compound	space group	functional	result
Zr4CuRh	P4/mmm	PET-OMAD-S (machine-learned potential)	highest Gamma-point phonon wavenumber of the calculated cell 220.4 cm-1
Mg2CdTeSe2	Cc	r2SCAN meta-GGA	highest Gamma-point phonon wavenumber of the calculated cell 289.3 cm-1; mixing enthalpy with respect to Cc Mg2CdTe3 and Cc Mg2CdSe3 15.23 meV atom⁻¹
La2SnPbO2	P4mm	MACE-MPA-0 (machine-learned potential)	highest Gamma-point phonon wavenumber of the calculated cell 461.2 cm-1; mixing enthalpy with respect to P4/nmm LaSnO and P4/nmm LaPbO 1.468 meV atom⁻¹
BaLa2Pt3Sn3	R32	PET-MAD-S 1.6 (machine-learned potential)	highest Gamma-point phonon wavenumber of the calculated cell 180.2 cm-1